Computed values

compound, case, method, remark, H(TS) − H(separated reactants) at 298 K on the singlet (S = 0) surface [kJ/mol]
gas-phase reaction Si(CH3)3(OCH3) + Si(OH)(OSiH3)3 → Si(OH)(CH3)3 + Si(OCH3)(OSiH3)3, second reactant: a molecular model of a lone silanol; surface modeled: silica, ωB97M-V//ωB97X-D3(BJ), "not checked against measurements; part of the path wasn't followed, so the barrier may be higher", 62.6